First-principles data

We ran DFT-PBEsol on Hf2ZrTaFe8 (P3m1, #156) and found that its density of states N(E) averaged over approximately EF ± 0.4 eV is 1.109 states/eV per atom, its spin polarization near the Fermi level is -11.34 % and its maximum atom-resolved spin moment is 1.578 Bohr magnetons.